Calculated properties

Within HSE06 (partly with r2SCAN force constants) + T-matrix and Boltzmann transport, vanadium substituting for Mg in periclase (MgO) (charge-neutral, N↑ − N↓ = 3) (remark: the same calculation in r2SCAN missed its lab check; leaves out scattering by the defect's spin or reorientation) is found to have a threshold defect concentration (lowering the lattice thermal conductivity at 300 K by 10%) of 1.1e+20 cm⁻³.
a reorganized amorphous Si3N4 surface with NH2 and NH terminations after displacement of 0.9 NH2 nm⁻² by Cl (simulation cell with a 1.16 nm² cross-section parallel to the surface) was studied in r2SCAN+rVV10 (remark: one patch of a glass that a learned potential made), where its mean Bader charge before the modification (surface Si bonded to 1 Cl of the added atoms) equals 3.19 e, its mean Bader charge after the modification (surface Si bonded to 1 Cl of the added atoms) equals 3.15 e, its mean length of the intact back bonds to N before the modification (surface Si bonded to 1 Cl of the added atoms) equals 1.757 Å and its mean length of the intact back bonds to N after the modification (surface Si bonded to 1 Cl of the added atoms) equals 1.741 Å.
the Cl-transfer step from adsorbed SiCl2(CH3)2 to the Ru(0001) surface, SiCl2(CH3)2* → SiCl(CH3)2* + Cl* was studied in optB88-vdW//rev-vdW-DF2 (remark: not checked against measurements), where its reaction energy (each species adsorbed separately) equals -1.59 eV.
Within one-shot HSE06 on r2SCAN+rVV10 orbitals and geometries, a freestanding rutile-type SnO2 (P42/mnm) nanosheet with (101) faces and a thickness of 6 cation layers (1 HF adsorbed on each surface per 27 Å² cell) (remark: not checked against measurements; sensitive to the arrangement of H) is found to have a change in ionisation energy from the bare film (from the bulk band edge, mean of both faces) of 0.62 eV.